formula  space group  functional  result
Ni5CrP6O24  R3, No. 146  r2SCAN+U  bulk modulus B 110 GPa
Sn4Y3Ca3  Amm2, No. 38  DFT (r2SCAN)  reflectivity for light of wavelength 450 nm 45 %; reflectivity for light of wavelength 550 nm 49 %; reflectivity for light of wavelength 633 nm 46 %; reflectivity for light of wavelength 650 nm 46 %
Au8In2Sb  C2/m  DFT (r2SCAN)  bulk resistivity times mean free path along the axis where the product is largest 18.6 ×10⁻¹⁶ Ω m²
TlMnZrF7  Cmcm  r2SCAN+U  density of states effective mass for electrons 2.2 m_0; conduction band effective density of states Nc at 300 K 8e+19 cm^-3; splitting between the lowest CB and the next like-spin CB 0.06 eV; density of states effective mass of holes 30 m_0; NV (300 K) 4.1e+21 cm^-3; energy separation to the next valence band of the same spin 0.00 eV
AlGaCa  P4/nmm, No. 129  DFT (r2SCAN)  volume-specific absorption cross-section σ_abs/V of a small sphere in H₂O (400–700 nm) 9.9 μm²/μm³; volume-specific absorption cross-section σ_abs/V of a small sphere in H₂O (700–1350 nm) 4.0 μm²/μm³
SnTi3  I4/mmm, No. 139  DFT (r2SCAN)  bare conduction-electron plasma energy Ep 2.35 eV; lowest volume plasmon energy Ep 16.26 eV; solar absorptance αs (opaque) 44 %; T_lum (film thickness 10 nm) 22 %; absorptive part ε2 of the interband dielectric function averaged from 800 to 2500 nm 37
SnMgLa14  P4/mmm, No. 123  DFT (r2SCAN)  enthalpy of formation -0.1 eV per atom
Ga4Fe3Zr2  Fmmm, No. 69  DFT (r2SCAN)  C44 86.4 GPa; C55 29.3 GPa; C66 73.1 GPa
Bi3PdCa  Amm2, No. 38  r2SCAN+rVV10  hyperbolic window width 0.00 eV; absorptive part ε2 of the interband dielectric function averaged from 800 to 2500 nm 52
KGdSiS4  P21  r2SCAN+rVV10  energy separation to the next valence band of the same spin 0.03 eV
LaFeZn11  C2/m  DFT (r2SCAN)  average La Bader charge 1.38 e; average Fe Bader charge 0.00 e; average Zn Bader charge -0.13 e
Fe3Ta4  P6/mmm, No. 191  DFT (r2SCAN)  Bader volume averaged over Ta sites 16.0 Å^3; Bader volume averaged over Fe sites 13.6 Å^3
AuNiCs2Br6  I4/mmm, No. 139  r2SCAN+U+rVV10  enthalpy of formation -1.1 eV per atom
PaBa2SbS6  P4/mmm, No. 123  hybrid DFT (HSE06)  calculated Eg 0.0 eV
DyCuSn  P63mc  DFT (r2SCAN)  bulk modulus B 86 GPa
Sn2CuSc6  P-62m, No. 189  DFT (r2SCAN)  Sn 5p orbital occupancy per atom 3.4; DOS-weighted average of E − EF over occupied Sn 5p states -2.41 eV
Pd9NiTi2  P4/mmm, No. 123  DFT (r2SCAN)  C11 239 GPa; C12 158 GPa; C13 158 GPa; C33 240 GPa; C44 106 GPa; C66 108 GPa
Ga3Pt2La  Cmcm, No. 63  DFT (r2SCAN)  N(EF) including spin-orbit coupling 0.35 per eV per atom
Rh2Cr  I4/mmm, No. 139  DFT (r2SCAN)  cell volume per atom 14 A^3/atom
CuCoP2O7  P1  r2SCAN+U  C45 0.8 GPa; C46 -0.8 GPa; C56 2.9 GPa
FeBrO2  P2/c, No. 13  r2SCAN+U  energy above the convex hull 258 meV atom⁻¹; crystal density 5.25 g/cm³
GaFe2YC  Cmcm, No. 63  DFT (r2SCAN)  modulus of the gallium nuclear quadrupole coupling e²Qq/h 27.4 MHz; highest pure quadrupole resonance frequency of gallium 15.0 MHz; electric field gradient Vzz at C -2.24 ×10²¹ V/m²; C-site field-gradient asymmetry parameter 0.24
Ca3Au4Zn2In2  P-3m1  DFT (r2SCAN)  CIELAB lightness L* 81; a* (CIELAB colour) 4; CIELAB b* -1; C*ab 4
strontium orthotellurate  R-3, No. 148  DFT (r2SCAN)  enthalpy of formation -2.5 eV per atom
Sc4Sb2PSe  P2/m, No. 10  DFT (r2SCAN)  free-carrier plasma frequency 3.55 eV; RMS Fermi velocity 6.04 ×10⁵ m/s; ρ0λ product 23.8 ×10⁻¹⁶ Ω m²; lowest plasma frequency ωp 3.36 eV; maximum Drude plasma frequency 3.68 eV; product of resistivity and electron mean free path along the most favourable axis 22.8 ×10⁻¹⁶ Ω m²
In2Ti2C  R-3m, No. 166  DFT (r2SCAN)  interband ε2 at 0.5 eV 33; interband ε2 at 0.75 eV 33; interband ε2 at 1 eV 17; interband ε2 at 1.25 eV 17; interband ε2 at 1.5 eV 29; interband ε2 at 2 eV 23
GaZn6  R-3, No. 148  DFT (r2SCAN)  Fermi-level DOS projected onto Zn 3d orbitals (per eV per Zn atom) 0.006; Fermi-level DOS projected onto Ga 4s orbitals (per eV per Ga atom) 0.095; Fermi-level DOS projected onto Ga 4p orbitals (per eV per Ga atom) 0.37
Ta4V2C3S3  C2/c  DFT (r2SCAN)  V–C nearest-neighbor distance 2.12 Å; Ta–C nearest-neighbor distance 2.15 Å; V–S nearest-neighbor distance 2.54 Å
PbAgY  P-62m, No. 189  DFT (r2SCAN)  bulk resistivity times mean free path along the axis where the product is largest 153 ×10⁻¹⁶ Ω m²
C6O3N6  P6_3/m, No. 176  r2SCAN+rVV10  valence-band separation Ev1 − Ev2 0.00 eV
C24H20O4PRe  I-4  r2SCAN+rVV10  electric field gradient Vzz at Re -1.29 ×10²¹ V/m²; Re-site field-gradient asymmetry parameter 0.00; modulus of the rhenium nuclear quadrupole coupling e²Qq/h 60.5 MHz; highest pure quadrupole resonance frequency of rhenium 18.1 MHz; electric field gradient Vzz at P 0.059 ×10²¹ V/m²; P-site field-gradient asymmetry parameter 0.00
Rb2PdI4  P4/mmm  r2SCAN+rVV10 shifted to the HSE06 gap  calculated optical absorption onset relative to Eg 1.05 eV; direct-transition absorption onset at α = 10 × 10⁴ cm⁻¹ 2.94 eV; direct optical absorption coefficient α at λ = 589 nm 0.00 per μm; photovoltaic efficiency limit of a 0.5 μm film from direct optical transitions 4.8 %